When KFeSe2 [C2/c] (+1% biaxial strain in the (001) plane) is calculated with DFT-PBEsol, the volume is 26.1 Å³ per atom. When Fe3Mn [P2/m] is calculated with MEAM (force field) (remark: without LO-TO splitting), the highest zone-center phonon frequency is 272 cm⁻¹. We ran DFT (LDA) on ScIrAs [P-62m] and found that its density of states within about 0.2 eV of the Fermi level is 0.582 states/eV per atom. When ordered SrZr0.5Ti0.5O3 [Amm2] is calculated with SevenNet-0+D3(BJ) (machine-learned potential), the lowest optical phonon at the zone centre (negative if imaginary) is 62.73 cm⁻¹. We ran vdW-DF-cx on ordered MoS1.5Te0.5 [Imm2] (remark: doubtful: it includes the strain energy of another functional's geometry) and found that its formation energy is -0.88 eV per atom. We ran MACE-MPA-0 (machine-learned potential) on PrYAl4 [F-43m] (+2% biaxial strain in the (001) plane) and found that its volume is 21.9 Å³ per atom. We ran PET-OMat-S (machine-learned potential) on VCo3N [Pm-3m] (+1% biaxial strain in the (001) plane) and found that its energy relative to the unstrained cell is 2.924 meV/atom and its mean in-plane stress, positive in tension is 4.290 GPa. When Mg2CdZnO4 [Cm] is calculated with DFT-HSE06 (remark: doubtful: it includes the strain energy of another functional's geometry), the energy relative to the P4/mmm order is -35.94 meV/atom.